With TM, we obtain for germanium at the tin position (GeSn) in A15 Ta$_3$Sn (1 out of 8) a DOS within ~0.4 eV of E$_F$ of 0.954 states/eV per atom.
Calculations on Au substituting for Ni (6-fold site) in Ni2Mo3O8 [P63mc] (1 in 4) with r²SCAN (remark: doubtful: the cells may differ in a second way, such as a distortion that only some of them made, so their differences needn't come from the stated change) yield a cell length a of 5.723 Å, a unit cell dimension c of 10.57 Å, an average bond length at the dopant site (6 nearest neighbors) of 2.379 Å and a volumetric strain based on volume per atom of 6.562 %.
Calculations on cobalt at the nickel position (CoNi) in NiZnAs [#216] (1 out of 8) with TM (remark: doubtful: the cell isn't fully relaxed) yield an energy of substitution of 0.50 eV.
With r²SCAN, we obtain for a neutral vacant palladium site (VPd) (4-fold site) in Sr$_2$PtPd$_3$Si$_4$ [#21] (30 atoms/cell) a mean outward NN displacement Δr around the defect of -0.031 Å and a maximum host-atom displacement of 0.123 Å.
With PBEsol, we obtain for CrRh$_2$ [#194] a DOS within ~0.2 eV of E$_F$ of 0.791 states/eV per atom, a Voigt–Reuss–Hill shear modulus of 157.1 GPa, an E$_{VRH}$ of 397.2 GPa, a single-crystal elastic constant C11 of 546.6 GPa, a single-crystal elastic constant C12 of 171.2 GPa and a single-crystal elastic constant C13 of 137.4 GPa.
Calculations on tin at the gallium position (SnGa) (site 1 of 3) in ordered In$_{0.25}$Ga$_{0.75}$Te [#186] (1 out of 18) with r2SCAN+D3(BJ)+SOC (remark: doubtful: it includes the strain energy of another functional's geometry) yield an energy of substitution of 1.16 eV.
With r²SCAN, we obtain for a (100)-oriented IrNi surface [#141] (3.6-Å-thick slab) a surface energy per unit area of 2.71 J/m2.
Calculations on selenium at the arsenic position (SeAs) (site 2 of 2) in Ba$_2$GeAs$_2$ [#14] (1 out of 16) with HSE06 yield a calculated largest gap near E$_F$ of 0.484 eV, a calculated occupied-unoccupied gap of 0.329 eV, a total magnetic moment per cell of 1 μB and a maximum local spin moment of 0.123 μB.
With HSE06, we obtain for a (11$\bar{2}$0)-oriented Sr$_2$Ca$_4$La surface [#156] (9.7-Å-thick slab) (remark: doubtful: it includes the strain energy of another functional's geometry) a surface energy per unit area of 0.47 J/m2.
Calculations on a (100)-oriented K$_2$CdGeSe$_4$ surface [#121] (4.0-Å-thick slab) with HISS yield an electron affinity χ of 3.05 eV.
Calculations on tellurium at the arsenic position (TeAs) in ordered GaP$_{0.75}$As$_{0.25}$ [#17] (1 out of 4) with r2SCAN+D3(BJ) (remark: doubtful: it includes the strain energy of another functional's geometry) yield an energy of substitution of 1.54 eV.
With r2SCAN+rVV10, we obtain for Ta$_8$Cr [#139] a DOS within ~0.2 eV of E$_F$ of 1.208 states/eV per atom.
Calculations on a neutral vacant thallium site (VTl) (site 1 of 2) in ScTl$_2$BiS$_4$ [#10] (32 atoms/cell) with GAM yield a calculated largest gap near E$_F$ of 1.077 eV and a calculated occupied-unoccupied gap of 0.000 eV.
Calculations on Hf$_2$ZrC$_2$N [#8] with MS-B86bl (remark: doubtful: it includes the strain energy of another functional's geometry) yield a formation enthalpy of -1.26 eV per atom.
With mBEEF, we obtain for a (100)-oriented PdNiP surface [#129] (14.3-Å-thick slab) (remark: doubtful: it includes the strain energy of another functional's geometry) a surface energy per unit area of 0.71 J/m2.
Calculations on Pb2CdS3 [Imm2] with r²SCAN yield an electron effective mass m* of 0.24 m_e.
With HSE06, we obtain for HgZn$_4$S$_2$Te$_3$ [#8] a calculated bandgap energy of 1.26 eV.
Calculations on Cl substituting for O (site 2 of 2) in NaZnSO4F [C2/c] (1 in 16) with HSE06 yield an energy of substitution of 3.19 eV.
Calculations on a (11$\bar{2}$0)-oriented BeHgS$_2$ surface [#160] (5.6-Å-thick slab) with HSE06 yield a calculated bandgap energy of 2.71 eV.
Calculations on a neutral titanium-on-cobalt antisite defect (TiCo) in Ti$_3$Mo$_2$Co [#123] (24 atoms/cell) with PBEsol (remark: doubtful) yield a total magnetic moment per cell of 0.000 μB.
With r2SCAN+D3(BJ), we obtain for a (010)-oriented Cs$_2$K$_2$OsO$_4$ surface [#12] (12.8-Å-thick slab) an ionization potential of 2.36 eV.
Calculations on KCl$_2$F [#123] with HSE06 yield a cell length a of 3.793 Å, a unit cell dimension c of 7.061 Å, a mass per unit volume of 2.108 g/cm3, a mean distance to the closest neighbouring atom of 2.306 Å and an average bond length from K to its 4 closest atoms of 2.682 Å.
Calculations on tin at the arsenic position (SnAs) (site 2 of 6) in In$_6$AlAs$_6$Sb [#8] (1 out of 18) with BEEF-vdW yield a calculated occupied-unoccupied gap of 0.000 eV.
With LDA, we obtain for a (001)-oriented LuB$_{12}$ surface [#225] (11.1-Å-thick slab) (remark: doubtful: it includes the strain energy of another functional's geometry) a surface energy per unit area of 3.99 J/m2.